DFT results

Compound	Symmetry	Functional	Largest site-resolved magnetic moment [μ_B]	Spontaneous magnetization [T]	Energetic preference for ferromagnetism over the lowest-lying alternative ordering [meV per magnetic atom]
K3Fe2Cl9	C2	r2SCAN+U+rVV10	3.97	0.00	-60.3
MnUO4	R-3m	r2SCAN+U	4.29	0.00	-3.3